- Si₂O₃ (No. 167): HSE06, on the structure from r²SCAN electronic permittivity in HSE06 2.59
- Gd₂Au₄O₉ (No. 136): HSE06, on the structure from r²SCAN electronic permittivity in HSE06 5.44